Within r2SCAN, w-boron nitride is found to have a frequency of the highest optical mode at Γ in the computed cell of 1143 cm-1. Within r2SCAN, Mn3HgTe4 in P1 (+1.5% uniaxial strain along [010]) is found to have a frequency of the highest optical mode at Γ in the computed cell of 188.4 cm-1, a maximum local spin moment of 4.508 μB, a total energy per atom referenced to zero strain of 1.137 meV atom⁻¹ and a uniaxial stress σ (positive in tension) of 0.758 GPa. TiVBr6 in P-31m (on the lattice of HfVBr6) was studied in HSE06+D3(BJ), where its frequency of the highest optical mode at Γ in the computed cell equals 329.0 cm-1 and its maximum local spin moment equals 2.516 μB. La3Tl2 in Immm was studied in PET-OMAD-S (machine-learned potential), where its frequency of the highest optical mode at Γ in the computed cell equals 120.8 cm-1. Within r2SCAN, LaInTe2 in R3m is found to have a frequency of the highest optical mode at Γ in the computed cell of 133.1 cm-1. Within PBEsol, Rb2NiO2 in I4/mmm is found to have a frequency of the highest optical mode at Γ in the computed cell of 836.2 cm-1 and a maximum local spin moment of 1.209 μB. Within HSE06, Li2ZnCdIn2Se6 in P1 is found to have a frequency of the highest optical mode at Γ in the computed cell of 378.8 cm-1 and an energy of mixing ΔE_mix (reference states: LiCdInSe3 and LiZnInSe3, both in space group Cm) of 1.417 meV atom⁻¹. Sr3MgAg2 in P4/mmm was studied in PET-MAD-S 1.6 (machine-learned potential), where its frequency of the highest optical mode at Γ in the computed cell equals 167.8 cm-1. 2H-copper gallium oxide was studied in PBEsol, where its frequency of the highest optical mode at Γ in the computed cell equals 748.8 cm-1. Within MACE-MPA-0+D3(BJ) (machine-learned potential), Ba2La4S5O3 in Cm is found to have a frequency of the highest optical mode at Γ in the computed cell of 379.4 cm-1. Ge2SnS2Te in Cm was studied in PET-OMAD-S (machine-learned potential), where its frequency of the highest optical mode at Γ in the computed cell equals 236.7 cm-1. Within CHGNet 0.3.0 (machine-learned potential), CuAgZnSnS4 in I-4 is found to have a frequency of the highest optical mode at Γ in the computed cell of 271.0 cm-1 and an energy of mixing ΔE_mix (reference states: Cu2ZnSnS4 and Ag2ZnSnS4, both in space group I-42m) of -0.184 meV atom⁻¹. Fe4CoNi in P2/m was studied in SevenNet-l3i5 (machine-learned potential), where its frequency of the highest optical mode at Γ in the computed cell equals 298.6 cm-1. Within r2SCAN, Ba4Ge2SeS7 in P1 is found to have a frequency of the highest optical mode at Γ in the computed cell of 401.5 cm-1. Within LDA, La2TeSeCl2 in Pmm2 is found to have a frequency of the highest optical mode at Γ in the computed cell of 217.3 cm-1. Ta5W in P2/m was studied in EAM (force field), where its frequency of the highest optical mode at Γ in the computed cell equals 182.4 cm-1. Within HSE06, Cd4STeSe2 in Pc is found to have a frequency of the highest optical mode at Γ in the computed cell of 260.2 cm-1 and an energy of mixing ΔE_mix (reference states: Cd4SSe3 and Cd4STe3, both in space group Pmn21) of 5.647 meV atom⁻¹. Sb2S2Te in C2/m was studied in HSE06+D3(BJ), where its frequency of the highest optical mode at Γ in the computed cell equals 279.5 cm-1. GaBr (gallium(I) bromide) in Cmcm was studied in PET-MAD-S 1.6+D3(BJ) (machine-learned potential) (remark: doubtful: it relaxed to a cell whose proportions differ from the given one's by over 8%), where its frequency of the highest optical mode at Γ in the computed cell equals 334.6 cm-1. AlIn3NP2As in Pm was studied in MACE-MPA-0 (machine-learned potential), where its frequency of the highest optical mode at Γ in the computed cell equals 476.8 cm-1 and its energy of mixing ΔE_mix (reference states: Al4NP2As and In4NP2As, both in space group Pm) equals 56.39 meV atom⁻¹. Within HSE06, RbTlGeCl5Br in Imm2 is found to have a frequency of the highest optical mode at Γ in the computed cell of 310.1 cm-1 and an energy of mixing ΔE_mix (reference states: Rb2GeCl5Br and Tl2GeCl5Br, both in space group I4mm) of 0.293 meV atom⁻¹. Within r2SCAN+rVV10, FeC2N2SeS in Cm (remark: not the ground state) is found to have a frequency of the highest optical mode at Γ in the computed cell of 2155 cm-1, a maximum local spin moment of 3.375 μB and an energy of mixing ΔE_mix (reference states: FeC2N2S2 and FeC2N2Se2, both in space group C2/m) of 2.039 meV atom⁻¹. Within SevenNet-0+D3(BJ) (machine-learned potential), elpasolite Cs2NaLuF6 is found to have a frequency of the highest optical mode at Γ in the computed cell of 475.9 cm-1. Within MACE-MPA-0 (machine-learned potential), RbFeSe2 in C2/c (+0.8% biaxial strain in the (010) plane) is found to have a frequency of the highest optical mode at Γ in the computed cell of 254.8 cm-1, a total energy per atom referenced to zero strain of 0.323 meV atom⁻¹ and a mean biaxial stress (tension positive) of 0.220 GPa. Within r2SCAN, Ga4SiO8 in C2/m is found to have a frequency of the highest optical mode at Γ in the computed cell of 869.8 cm-1. Cd2SeS in P-4m2 was studied in r2SCAN, where its frequency of the highest optical mode at Γ in the computed cell equals 270.1 cm-1 and its energy of mixing ΔE_mix (reference states: CdS and CdSe, both in space group F-43m) equals 5.674 meV atom⁻¹. Within r2SCAN+rVV10, TlInF2 in Imma is found to have a frequency of the highest optical mode at Γ in the computed cell of 285.2 cm-1. Within r2SCAN, BeCu2GeSe4 in I-4 is found to have a frequency of the highest optical mode at Γ in the computed cell of 468.0 cm-1.